## ordered Hf0.5Zr0.5Zn2 (F-43m), substitutional gallium on the zinc site (Ga_Zn), 1 in every 16 substituted
OFR2 results
D(E) averaged from about 0.4 eV below to about 0.4 eV above EF: 0.926 states/eV per atom

## ZrNbAlC (P63mc)
rev-vdW-DF2 results
D(E) averaged from about 0.4 eV below to about 0.4 eV above EF: 0.357 states/eV per atom

## CoRh3As4P4 (P1)
HSE06 hybrid DFT results
average bond length from Co to its 7 closest atoms: 2.382 angstrom

## Ba8CuGa2 (C2/m), (001) facet, slab thickness = 15.0 Å
DFT-LDA results
work function: 0.61 eV

## Zr2Co12Si7 (P-6), substitutional gallium on the silicon site (Ga_Si) (site 1 of 3), 1 in every 14 substituted
GGA-PBEsol results
remark: doubtful: the moment doesn't fit the electron count, so bands are partly filled on this k-mesh
net spin magnetic moment per cell: 1.137 μB
maximum local spin moment: 0.087 μB

## ScAl5N6 (P31m)
HLE17 results
computed largest spacing between adjacent energy levels near the Fermi level: 4.379 eV
computed E_gap (HOMO-LUMO): 4.379 eV

## LaPdAuSn2 (P4/nmm), (100) facet, slab thickness = 6.9 Å
HSE12 results
D(E) averaged from about 0.2 eV below to about 0.2 eV above EF: 0.479 states/eV per atom

## FeCoNiGa (I-4m2), substitutional gold on the cobalt site (Au_Co), 1 in every 8 substituted
GGA-PBEsol results
substitution energy: 0.99 eV